Crystal; Space group; System; Method; Surface energy [J/m²]
ordered In₀.₈Ga₀.₂N; P2₁; (102̄) slab; r2SCAN; 1.58
Er₂Ir₆B; Fm3̄m; (331) slab; PBEsol; 2.77